## ZrTaN3 (Pnma), (120) face
r2SCAN results
specific surface energy: 1.79 J/m2

## Tl6Se2S (P-3), (01-12) face
r2SCAN+rVV10 results
specific surface energy: 0.34 J/m2

## Cs2HgP (R-3m), (10-11) face
r2SCAN+rVV10 results
specific surface energy: 0.23 J/m2

## Ca2MnAl3 (C2), (114) face
r2SCAN results
specific surface energy: 1.07 J/m2